## Ru(PF2)(PF3)2* → Ru(PF3)2* + PF2* on Ru(0001)
rev-vdW-DF2 results
length of the breaking Ru-P bond in the transition state: 3.39 Å
imaginary frequency of the transition state (magnitude, rigid slab): 24 1/cm
net QTAIM charge on the adsorbate in the transition state: -0.25 e
change in forward activation energy on including zero-point energy: -0.01 eV